aqueous oxidation of the Si-P bond of SiH2(OH)-PH2 (a cluster model of phosphorus-doped silicon) by peracetic acid, stepwise oxidative pathway, 1 M etchant, 3 added explicit waters by ωB97M-V/SMD//B3LYP-D4 (remark: this method missed its lab check) → electronic energy of the fourth transition state relative to the separated reactants (Si-O forms) -340.5 kJ/mol, electronic energy of the fourth intermediate relative to the separated reactants (adduct after the oxidant has split) -370.7 kJ/mol, electronic energy of the fifth transition state relative to the separated reactants (Si-P breaks and 2 H transfers) -365.5 kJ/mol, product complex (PC) electronic energy relative to infinitely separated reactants -457.9 kJ/mol
aqueous cleavage of the Si-N bond of Si(SiH3)(NH2)2-NHSiH3 (a cluster model of silicon-rich nitride) by acid hydrolysis with H3O⁺, 3 extra explicit H2O, [etchant] = 1 M, associative pathway by ωB97M-V/SMD//B3LYP-D4 (remark: this method missed its lab check; no saddle was found, so a constrained structure stands in for it) → electronic energy of the fourth transition structure (breaking of the Si–N bond) measured from the reactants at infinite separation -101.6 kJ/mol
the aqueous cleavage of the Ge-Ge bond of GeF3-GeH3 (a cluster model of germanium) by HF2⁻, 3 further explicit waters, etchant at 1 mol/L, associative path by ωB97M-V/SMD//B3LYP-D4 (remark: this method missed its lab check) → electronic energy of the fourth transition state relative to the separated reactants (2 H transfers) 69.5 kJ/mol, product complex (PC) electronic energy relative to infinitely separated reactants -58.1 kJ/mol
the aqueous cleavage of the Ge-Ge bond of GeF3-GeH3 (a cluster model of germanium) by F⁻, 3 further explicit waters, etchant at 1 mol/L, associative path by ωB97M-V/SMD//B3LYP-D4 (remark: this method missed its lab check) → electronic energy of the fourth transition state relative to the separated reactants (2 H transfers) 67.2 kJ/mol, product complex (PC) electronic energy relative to infinitely separated reactants -75.1 kJ/mol
Si–O bond cleavage in SiF<sub>3</sub>-OSiH<sub>3</sub> (a cluster model of SiO<sub>2</sub>) by NH<sub>3</sub> in aqueous solution, 3 extra explicit H2O, [etchant] = 1 M, associative pathway by ωB97M-V/SMD//B3LYP-D4 (remark: this method missed its lab check) → electronic energy of the fourth transition structure (breaking of the Si–O bond) measured from the reactants at infinite separation -57.7 kJ/mol, product complex (PC) electronic energy relative to infinitely separated reactants -79.1 kJ/mol
acid attack by aqueous H<sub>3</sub>O⁺ on the silicon nitride model cluster SiF<sub>3</sub>-NH<sub>2</sub> with hydrolysis of its Si–N bond, 3 extra explicit H2O, [etchant] = 1 M, associative pathway by ωB97M-V/SMD//B3LYP-D4 (remark: this method missed its lab check; probably too high, as the hydronium must stay beside the bond) → electronic energy of the fourth transition state relative to the separated reactants (Si-N breaks and 3 H transfers) -40.9 kJ/mol, product complex (PC) electronic energy relative to infinitely separated reactants -134.1 kJ/mol
the aqueous cleavage of the Si-N bond of SiF3-NHSiH3 (a cluster model of silicon nitride) by water (helped by NH3), 3 further explicit waters, etchant at 1 mol/L, associative path by ωB97M-V/SMD//B3LYP-D4 (remark: this method missed its lab check) → electronic energy of TS4 (H transfer) relative to the separated reactants -72.4 kJ/mol, electronic energy ΔE of the fourth reaction intermediate (adduct) referenced to infinitely separated reactants -79.1 kJ/mol, electronic energy of TS5 (Si–N bond cleavage) relative to the separated reactants -75.0 kJ/mol, product complex (PC) electronic energy relative to infinitely separated reactants -133.4 kJ/mol
the aqueous cleavage of the Si-O bond of SiF3-OB(OH)3⁻ (a cluster model of borosilicate glass) by water, 3 further explicit waters, in pure water, associative path by ωB97M-V/SMD//B3LYP-D4 (remark: this method missed its lab check; no saddle was found, so a constrained structure stands in for it) → electronic energy of the fourth transition structure (breaking of the Si–O bond) measured from the reactants at infinite separation -15.3 kJ/mol
F⁻-mediated splitting of GeF<sub>3</sub>-OGe(OH)<sub>3</sub> (GeO<sub>2</sub> model cluster) at its Ge–O bond under aqueous conditions, 3 extra explicit H2O, [etchant] = 1 M, associative pathway by ωB97M-V/SMD//B3LYP-D4 (remark: this method missed its lab check) → electronic energy of the fourth transition structure (breaking of the Ge–O bond) measured from the reactants at infinite separation -143.1 kJ/mol, product complex (PC) electronic energy relative to infinitely separated reactants -170.4 kJ/mol
OH⁻-mediated Si–O bond scission in the SiO<sub>2</sub> model cluster SiF<sub>3</sub>-OSiH<sub>3</sub> in water, 3 extra explicit H2O, [etchant] = 1 M, associative pathway by ωB97M-V/SMD//B3LYP-D4 (remark: this method missed its lab check) → electronic energy of the fourth transition structure (breaking of the Si–O bond) measured from the reactants at infinite separation -114.5 kJ/mol, product complex (PC) electronic energy relative to infinitely separated reactants -146.1 kJ/mol
Si-N bond breaking in silicon nitride (modeled by the cluster SiF<sub>3</sub>-N(SiH<sub>3</sub>)<sub>2</sub>) by H2O with assistance from 1,2-ethanediamine in aqueous solution, 3 extra explicit H2O, [etchant] = 1 M, associative pathway by ωB97M-V/SMD//B3LYP-D4 (remark: this method missed its lab check) → electronic energy of TS4 (H transfer) relative to the separated reactants -83.1 kJ/mol, electronic energy ΔE of the fourth reaction intermediate (adduct) referenced to infinitely separated reactants -116.1 kJ/mol, electronic energy of TS5 (Si–N bond cleavage) relative to the separated reactants -110.2 kJ/mol, product complex (PC) electronic energy relative to infinitely separated reactants -147.1 kJ/mol